Calculated properties

| Compound | Space group | System | Functional | Result |
|---|---|---|---|---|
| Ag2HfZr | - | (110)-cut slab, thickness ≈ 7 Å, Ti substituted for the outermost Zr | HISS | magnetization M 0.4 μB per atom |
| NbSnTa | I4mm, No. 107 | - | BLYP | near-Fermi-level density of states (DOS, window half-width ≈ 0.4 eV) 0.523 states/eV per atom |